Simulation summary

Ti5Se4(100) deposited on cubic ZrO2(111) by r²SCAN+rVV10 (remark: this method failed a lab check: work of separation) => work of separation 0.527 J/m²
LuS(100) deposited on ZnSnO3(11-20) by r²SCAN+rVV10 (remark: this method failed a lab check: work of separation) => work of separation 3.57 J/m²
Fm-3m SrCl2(111) on R-3m Ba3As2O8(0001) by r²SCAN+rVV10 => work of separation 0.189 J/m², shortest distance across 3.33 Å, interface dipole 0.108 eV
F-43m LiZnN(110) on F-43m BeS(110) by r²SCAN+rVV10 => work of separation 2.39 J/m², shortest distance across 1.68 Å, interface dipole -2.12 eV